Computed values

According to HISS, the point defect Br_{O} in monoclinic Ga2O3 (3-fold Ga-coordinated O site, mean distance 1.91 Å, total magnetic moment 0 μB for q = +3 and 1 μB for q = +2) (remark: one charge is never the lowest (negative U); one vibration describes it poorly; the host also self-traps holes; from an extrapolated curve; such barriers missed their lab check, and real ones can be far lower) has a Marcus capture barrier (hole capture at charge +2) of 0.32 eV.

At the hybrid DFT (HSE06) level, a nearest-neighbor V_{Si}–Sc_{Si} pair in 4H-SiC in P63mc, no. 186 (first defect on the hexagonal (h) and second on the cubic (k) Si site, net magnetic moment 3 μB when the charge is -2 and 2 μB when it is -3) (remark: the same atoms are lower as another defect; the spin is unsure; the pair isn't bound at some charges; such barriers missed their lab check, and real ones can be far lower) shows a Marcus capture barrier (electron capture at charge -2) of 0.02 eV.